[ωB97X-D3(BJ)] gaseous Si(OMe)3(OAc), name: (acetato)trimethoxysilane: Hirshfeld partial charge on silicon = 0.57 e, Hirshfeld partial charge of each methoxide ligand = -0.13 e, Hirshfeld charge on the acetato ligand = -0.17 e